Formula & Space group & Case & Functional & Remark & Result \\
\hline
Ta2Si & I4/mcm & unsupported (100) film with a thickness of 0.72 nm, made, thickness 7 atomic layers, two Si-terminated surfaces, T = 300 K, I ∥ [010] & PBEsol on rescaled r2SCAN geometries & not checked against measurements & ballistic conductance per width 4.58 G₀/nm; ballistic conductance per cross-sectional area 0.495 ×10¹⁵ S/m²; ratio to the bulk's ballistic conductance per area 1.25; ratio to the bulk's conductivity (at the same constant relaxation time) 1.20 \\
Ti & P63/mmc & unsupported (10-11) film with a thickness of 2.9 nm, made, 26 atomic layers thick, both Ti surface layers 0.37 Å above the subsurface layer as cut, current in the [1-210] direction at 300 K & RPBE on rescaled r2SCAN geometries & not checked against measurements; functionals differ widely on its moments & ballistic conductance per width (Fermi level shifted by -0.2 eV) 20.1 G₀/nm; ballistic conductance per width (Fermi level shifted by -0.1 eV) 21.2 G₀/nm; ballistic conductance per width (Fermi level shifted by +0.1 eV) 23.4 G₀/nm; ballistic conductance per width (Fermi level shifted by +0.2 eV) 27.5 G₀/nm \\